orthorhombic AlNb₄C₂ (Cmcm) was studied in r2SCAN+rVV10, where its net magnetic moment μ equals 0.00 μ_B/atom. monoclinic TiMg₁₆Ge₇Si₈N₃₂ (Cm) was studied in r2SCANh, where its net magnetic moment μ equals 0.00 μ_B/atom. rhombohedral ZrY₃O₆ (R3̄) was studied in r²SCAN, where its net magnetic moment μ equals 0.00 μ_B/atom. ZnMo2Re2S8 (Imm2) was studied in r2SCAN+rVV10, where its net magnetic moment μ equals 0.00 μ_B/atom. monoclinic MnY₁₅Ge₁₆O₅₆ (Cm) was studied in r²SCAN (remark: the magnetic order is undecided), where its net magnetic moment μ equals 0.05 μ_B/atom. fluorite-type Ga₂Pt (Fm3̄m) was studied in r²SCAN, where its net magnetic moment μ equals 0.00 μ_B/atom. InSbTe2 (R-3m) was studied in r2SCAN+rVV10, where its net magnetic moment μ equals 0.00 μ_B/atom. Within r2SCAN+rVV10, tetragonal HfMgSc₂ (P4/mmm) is found to have a net magnetic moment μ of 0.00 μ_B/atom. Within r²SCAN, orthorhombic Cu₄Ba₃Sb₄ (Immm) is found to have a net magnetic moment μ of 0.00 μ_B/atom. triclinic MoBa₁₂Na₁₅As₁₆ (P1) was studied in r2SCANh (remark: the magnetic order is undecided), where its net magnetic moment μ equals 0.02 μ_B/atom. Within r2SCAN+rVV10, rhombohedral YCl (R3̄m) (remark: the magnetic order is undecided) is found to have a net magnetic moment μ of 0.42 μ_B/atom. monoclinic NbSe₃ (P2₁/m) was studied in r2SCAN+rVV10, where its net magnetic moment μ equals 0.00 μ_B/atom. cubic Ni₆MgLa₁₂ (Im3̄) was studied in r2SCAN+rVV10, where its net magnetic moment μ equals 0.00 μ_B/atom. Within r2SCAN+rVV10, rhombohedral Ta₄TiS₁₀ (R3m) (remark: the magnetic order is undecided) is found to have a net magnetic moment μ of 0.18 μ_B/atom. Within HSE, tetragonal MgAg₂GeTe₄ (I4̄2m) is found to have a net magnetic moment μ of 0.00 μ_B/atom. Within r²SCAN, NiRhP (P4/nmm) is found to have a net magnetic moment μ of 0.00 μ_B/atom. Within r2SCAN+rVV10, shannonite (Pb₂O₄C) is found to have a net magnetic moment μ of 0.00 μ_B/atom. Within GGA-PBEsol, CuAsTe (Pnma) is found to have a net magnetic moment μ of 0.00 μ_B/atom. tetragonal AgPd₁₄Sb (I4/mmm) was studied in r²SCAN, where its net magnetic moment μ equals 0.00 μ_B/atom. Within r2SCAN+U, orthorhombic Mo₂MgO₅ (Cmcm) is found to have a net magnetic moment μ of 0.00 μ_B/atom. monoclinic Sc₃Se₂S₂ (C2/m) was studied in GGA-PBEsol, where its net magnetic moment μ equals 0.00 μ_B/atom. Within r²SCAN, orthorhombic Ga₃ZnSm₂ (Fmmm) (remark: 4f moments left out) is found to have a net magnetic moment μ of 0.00 μ_B/atom. orthorhombic NiTaB (Cmcm) was studied in r2SCAN+rVV10, where its net magnetic moment μ equals 0.00 μ_B/atom. orthorhombic GaNbSi (Cmcm) was studied in r2SCAN+rVV10, where its net magnetic moment μ equals 0.00 μ_B/atom. GeSiS3 (P21/c) was studied in r2SCAN+rVV10, where its net magnetic moment μ equals 0.00 μ_B/atom. Ta3W (Immm) was studied in revTPSS, where its net magnetic moment μ equals 0.00 μ_B/atom. monoclinic Zr₈Ge₇OsO₃₂ (C2) was studied in PBE0 (remark: the magnetic order is undecided), where its net magnetic moment μ equals 0.04 μ_B/atom. Within r2SCAN+rVV10, orthorhombic VSe₅ (Cmcm) is found to have a net magnetic moment μ of 0.00 μ_B/atom. Within r²SCAN, tetragonal CuNiLaSi₂ (I4̄m2) is found to have a net magnetic moment μ of 0.00 μ_B/atom. Within HSE, orthorhombic Zn₂SrO₃ (Cmc2₁) is found to have a net magnetic moment μ of 0.00 μ_B/atom. Within r²SCAN, tetragonal ordered ZnSn₀.₅Ge₀.₅P₂ (I4̄) is found to have a net magnetic moment μ of 0.00 μ_B/atom. Within r²SCAN, orthorhombic Pt₄Y₃Si₄ (Immm) is found to have a net magnetic moment μ of 0.00 μ_B/atom.